low-density amorphous structure of InGaZnO₄ at 4.75 grams per cubic centimetre, Ga atom (bonded to 4 O; 3.94 Å from the defect) at an O vacancy holding two H (charge 0; as two H on metals; the missing O was bonded to 1 Ga and 2 Zn; nearest metals Ga at 1.8 Å, Zn at 2.0 Å, Zn at 2.8 Å, In at 2.9 Å and Ga at 3.7 Å) / LAK on r²SCAN geometries (remark: such values missed their lab check; a learned potential made the glass) / ⁷¹Ga quadrupolar coupling constant C_Q: 29.7 MHz